We ran r²SCAN+rVV10 on galena (lead monosulfide) (Fm-3m) and found that its compression modulus is 61 GPa. In the lab, it shows a bulk modulus of 62.8 GPa (rocksalt (B1)).

We ran r2SCAN on Cs2Zr(PO4)2 (P-3m1) and found that its compression modulus is 55 GPa.

We ran r²SCAN+rVV10 on monoclinic C12H9EuN2O8 (Cc) and found that its compression modulus is 24 GPa.

When cubic KIrCl6 (F-43m) is calculated with r²SCAN+rVV10, the compression modulus is 17 GPa.

When cubic Fe4RhPd (F-43m) is calculated with r2SCAN, the compression modulus is 187 GPa.

We ran r2SCAN on rhombohedral Ca2Rh3In (R-3m) and found that its compression modulus is 110 GPa.

When rhombohedral Sc3N2 (R-3m) is calculated with r2SCAN, the compression modulus is 123 GPa.

When tetragonal Zr6FeZn (I4/mmm) is calculated with r2SCAN, the compression modulus is 101 GPa.

When orthorhombic CuAl (Pmma) is calculated with r2SCAN, the compression modulus is 133 GPa.

We ran r²SCAN+U on Sr3Co2NbO9 (C2) and found that its compression modulus is 141 GPa.

When monoclinic MnTiO3 (manganese metatitanate) (C2/m) is calculated with r²SCAN+U, the compression modulus is 116 GPa. Measurements on MnTiO3 (LiNbO3 structure (MnTiO3 II), R3c) find a bulk modulus of 158 GPa (isothermal).

We ran r²SCAN+rVV10 on ScPSe4 (C2/m) and found that its compression modulus is 24 GPa.